DFT results

| Crystal | Case | Method | Remark | Apparent barrier (transition state vs. separated reactants) [eV] | Reaction barrier from the adsorbed state [eV] | Change in transition-state energy on inhibition, inhibited minus uninhibited, most favourable site on each surface [eV] |
|---|---|---|---|---|---|---|
| OH-terminated amorphous SiO$_{2}$ (4.1 OH nm⁻²) | reaction O-H* + HfCp(NMe2)3 → O-Hf(C5H5)(NMe2)2* + HNMe2 (HfCp(NMe2)3 = (cyclopentadienyl)tris(dimethylamido)hafnium) at a full inhibitor layer of bis(dimethylamino)dimethylsilane (bound by SiMe2(NMe2)2 + H* → SiC4H12N* + C2H7N; 2.1 per nm²), A = 1.45 nm² per cell | HSE06-D3(BJ)//r2SCAN+rVV10 | not checked against measurements; an unconfirmed saddle; one patch of a glass that a learned potential made; the slab has a lower form | -0.24 | 0.61 | 1.42 |